Computed values

Q: What does r2SCAN meta-GGA give for a Ga atom (bonded to 6 O; 3.44 Å from the defect) at an O vacancy (charge +2; the missing O was bonded to 2 In and 2 Ga; nearest metals Ga at 2.2 Å, In at 2.6 Å, In at 2.7 Å, Ga at 2.7 Å and Ga at 3.4 Å) in amorphous In-Ga-O with In:Ga = 2:1 (remark: such values missed their lab check; a learned potential made the glass)?
A: The ⁷¹Ga quadrupole coupling constant (C_Q) is 18.5 MHz and the EFG tensor asymmetry is 0.85.

Task: estimate the r2SCAN meta-GGA result for a Zn atom (bonded to 4 O; to 5 O without the defect; 3.90 Å from the defect) at an O vacancy holding two H (charge +2; as one H on metal and a hydroxyl; the missing O was bonded to 1 In and 3 Zn; nearest metals Zn at 1.9 Å, Zn at 1.9 Å, In at 2.4 Å, Zn at 2.5 Å and Zn at 3.0 Å) in amorphous In-Zn oxide (In:Zn = 1:3) (remark: such values missed their lab check; a learned potential made the glass; the sign means little, as η is near 1).
Answer: ⁶⁷Zn NMR quadrupolar coupling parameter C_Q 17.9 MHz and EFG tensor asymmetry 0.90